Formula, Method, Remark, φ_Bn [eV], φ_Bp [eV]
HfMo2(100) on zinc monoarsenide (100), r²SCAN+rVV10 with HSE06 band edges, this method failed a lab check: a barrier's change between two metals on one substrate, 1.05, -0.14